DFT results

pristine NiAl(110), reaction MoF6 → MoF5* + F*, slab cell with a surface area of 0.92 nm²; optB88-vdW//r²SCAN+rVV10 (remark: r2SCAN+rVV10 missed its lab check on barriers; a higher saddle may lie on the way; a lower path may exist; other bonds change too; the adsorbed molecule has a nearly broken bond); E$_{TS}$ − E$_{IS}$, with the adsorbed state as initial state (IS): 0.03 eV
(101) surface of α-cristobalite SiO$_2$ with 4.9 Si–H bonds per nm², reaction Si-H* + Hf(NEtMe)4 → Si-Hf(NEtMe)3* + HNEtMe (Hf(NEtMe)4 = tetrakis(ethylmethylamido)hafnium), slab cell with a surface area of 1.63 nm²; ωB97M-V//r²SCAN+rVV10 (remark: r2SCAN+rVV10 missed its lab check on barriers); E$_{TS}$ − E$_{IS}$, with the adsorbed state as initial state (IS): 1.41 eV; transition-state level, with the zero of energy at the separated reactants: 0.62 eV
OH-terminated amorphous HfO$_2$ (6.7 OH nm⁻²), reaction GeCl4 → GeCl3* + Cl*, slab cell with a surface area of 1.19 nm²; ωB97M-V//r²SCAN+rVV10 (remark: r2SCAN+rVV10 missed its lab check on barriers; a higher saddle may lie on the way; a lower path may exist; one patch of a glass that a learned potential made); E$_{TS}$ − E$_{IS}$, with the adsorbed state as initial state (IS): 0.57 eV; transition-state level, with the zero of energy at the separated reactants: -0.75 eV
model Ru native oxide: disordered RuO$_2$ overlayer on Ru(0001), 3.8 OH per nm², reaction O-H* + HfCpCl3 → O-HfCl3* + CpH (HfCpCl3 = trichloro(cyclopentadienyl)hafnium), slab cell with a surface area of 1.57 nm²; optB88-vdW//r²SCAN+rVV10 (remark: r2SCAN+rVV10 missed its lab check on barriers; a structure isn't fully relaxed; includes a change of the surface's moments; its electronic state is in doubt; one patch of a glass that a learned potential made); E$_{TS}$ − E$_{IS}$, with the adsorbed state as initial state (IS): 1.02 eV